Calculated properties

Compound & Case & Theory & Remark & Result \\
\hline
InGaZnO$_4$ in the amorphous state & O atom (bonded to 3 In and 1 Zn; 3.56 Å from the defect) (the lower in coupling of 2 such) at interstitial H (charge -1; as H on metal; nearest metals In at 1.7 Å, Ga at 1.9 Å, Ga at 2.9 Å, In at 3.4 Å and In at 3.5 Å) & DFT (r2SCAN) & such values missed their lab check; a learned potential made the glass; usually not the lowest form at this charge & ¹⁷O quadrupole coupling constant (C_Q) 2.16 MHz; asymmetry η$_Q$ of the quadrupole coupling tensor 0.23 \\
amorphous indium gallium zinc oxide with an atomic ratio of In:Ga:Zn = 4:1:1 & O atom (bonded to 2 In and 1 Ga; 3.43 Å from the defect) at an O vacancy (charge +2; the missing O was bonded to 2 In and 1 Ga; nearest metals In at 2.1 Å, In at 2.2 Å, Ga at 2.2 Å, In at 3.2 Å and In at 3.9 Å) & DFT (r2SCAN) & such values missed their lab check; a learned potential made the glass & ¹⁷O quadrupole coupling constant (C_Q) 4.50 MHz; asymmetry η$_Q$ of the quadrupole coupling tensor 0.67 \\
amorphous indium gallium zinc oxide with an atomic ratio of In:Ga:Zn = 5:1:3 & O atom (bonded to 2 In, 1 Ga and 1 Zn at 1.84 to 2.28 Å), defect-free, quenched sample 1 & LAK on r²SCAN geometries & such values missed their lab check; a learned potential made the glass & ¹⁷O quadrupole coupling constant (C_Q) 1.71 MHz \\